Calculated properties

tetragonal ordered FeSe0.5Te0.5 [P4mm], 2D slab, 1-layer slab by DFT (LDA) (remark: doubtful) -> density of states within about 0.2 eV of the Fermi level 0.922 states/eV per atom, spin polarisation near the Fermi level 29.67 %
monoclinic In2Al2BAs5 (010) [Cm], 7.9 Å thick by DFT-PBEsol -> mean distance to the nearest neighbour 2.329 Å, distance between the film's outermost nuclei 6.987 Å, shortest distance between two atoms 2.042 Å
monoclinic Sn3S2Se4 [C2/m], 2D slab, 2-layer stack by PBE+D3(BJ) -> cleavage energy 0.35 J/m²
rhombohedral MgGeTi2O6 [R3] by DFT (LDA) (remark: doubtful: it includes the strain energy of another functional's geometry) -> energy of formation -2.86 eV per atom
hexagonal pentatantalum trisilicide [P63/mcm], neutral Si vacancy (VSi), 32-atom supercell by DFT-r2SCAN -> density of states within about 0.4 eV of the Fermi level 0.564 states/eV per atom
trigonal SnPtS2Se2 [P3m1], Al atom occupying a Sn lattice site (AlSn), 1 of 4 replaced by DFT (LDA) (remark: doubtful) -> net spin moment of the cell 0.011 μB, largest spin moment on one atom 0.001 μB
tetragonal ordered ZnS0.8Te0.2 (100) [I-4m2], 7.8 Å thick by DFT (LDA) -> electron affinity 3.80 eV
rhombohedral HfNb3C4 [R-3m], Mo atom occupying a Nb lattice site (MoNb) (site 2 of 2), 1 of 12 replaced by DFT-PBEsol -> density of states within about 0.4 eV of the Fermi level 0.316 states/eV per atom